RaAg2SnS4 (I222) by r²SCAN+rVV10 → effective mass of holes in the b direction 0.39 m0, hole effective mass along the a axis 0.46 m0, hole effective mass along the c axis 0.76 m0
trigonal TiSr3Ge2O9 (P-3m1) by DFT-r2SCAN → in-plane (ab) hole effective mass 1.8 m0, hole effective mass along the c axis 1.8 m0
monoclinic C16H6Cu2N16 (P21/c) by r²SCAN+rVV10 → hole effective mass along the c axis 22 m0, effective mass of holes in the b direction 34 m0, effective mass of holes normal to the (100) plane 38 m0
monoclinic Rb3AsO3S (P21/m) by DFT-r2SCAN → effective mass of holes in the b direction 6.9 m0, mh* (19° from a) 20 m0, hole effective mass at 19° from the c* axis 44 m0
triclinic YPSe3S (P-1) by r²SCAN+rVV10 → hole mass 12° off the (010) normal 0.64 m0, effective mass of holes in a direction inclined at 21° to [101] 2.0 m0, effective hole mass along a direction tilted 22° from the normal to the b–c plane 35 m0
rhombohedral PuMnCa2O6 (R-3) by r²SCAN+U → in-plane (ab) hole effective mass 1.1 m0, hole effective mass along the c axis 1.8 m0
TbDyAg2Te4 (Cmm2) by r²SCAN+rVV10 → hole effective mass along the c axis 0.36 m0, hole effective mass along the a axis 0.50 m0, effective mass of holes in the b direction 0.50 m0
tetragonal Fe2Na2OSe2 (I4/mmm) by DFT-r2SCAN → in-plane (ab) hole effective mass 3.7 m0
orthorhombic KHgC2N2I (Cmcm) by r²SCAN+rVV10 → hole effective mass along the a axis 0.54 m0, hole effective mass along the c axis 0.75 m0, effective mass of holes in the b direction 40 m0
triclinic NH4FeBr3 (P1) by r²SCAN+U+rVV10 → effective hole mass along a direction tilted 6° from the normal to the b–c plane 33 m0
Li5MnCl8 (Cmmm) by r²SCAN+U → hole effective mass along the a axis 11 m0
orthorhombic AuCs2H (Cmcm) by r²SCAN+rVV10 → hole effective mass along the c axis 0.27 m0, hole effective mass along the a axis 0.30 m0, effective mass of holes in the b direction 30 m0
trigonal Ra3Cm2MoO9 (P-3m1) by DFT-r2SCAN → in-plane (ab) hole effective mass 5.9 m0, hole effective mass along the c axis 5.6 m0
monoclinic Mo3Bi10O24 (C2) by DFT-r2SCAN → hole effective mass along the a axis 5.3 m0, effective mass of holes in the b direction 14 m0, effective hole mass along the ab-plane normal 16 m0
NiSnCl6 (P-31c) by r²SCAN+U+rVV10 → in-plane (ab) hole effective mass 5.3 m0
Mg3MnO2(BO3)2 (C2/m) by r²SCAN+U → mh* (13° from a) 0.94 m0, hole effective mass at 13° from the c* axis 1.4 m0, effective mass of holes in the b direction 3.0 m0
C12H14N2NiO8 (P-1) by r²SCAN+rVV10 → effective mass of holes in a direction inclined at 10° to [01−1] 10 m0, effective mass of holes in a direction inclined at 12° to [011] 14 m0
rhombohedral TiHfF6 (R-3m) by r²SCAN+U → in-plane (ab) hole effective mass 17 m0, hole effective mass along the c axis 14 m0
triclinic C10H14Cl2N4OZn (P-1) by r²SCAN+rVV10 → effective mass of holes in a direction inclined at 4° to [011] 7.6 m0
hexagonal TiAlLa3S7 (P63) by DFT-r2SCAN → in-plane (ab) hole effective mass 36 m0, hole effective mass along the c axis 0.67 m0
monoclinic MoLa2SiO8 (P21/c) by DFT-r2SCAN → hole effective mass at 2 degrees from the crystallographic c direction 3.4 m0, effective mass of holes in the b direction 4.3 m0, effective hole mass along a direction tilted 2° from the normal to the b–c plane 17 m0
trigonal Rb3AcAs2O8 (P-3m1) by DFT-r2SCAN → in-plane (ab) hole effective mass 6.0 m0, hole effective mass along the c axis 7.1 m0
β-SrNH by DFT-r2SCAN → effective mass of holes in the b direction 0.55 m0, hole effective mass along the a axis 1.1 m0, hole effective mass along the c axis 3.2 m0
Y2SeF4 (R-3m) by DFT-r2SCAN → in-plane (ab) hole effective mass 0.74 m0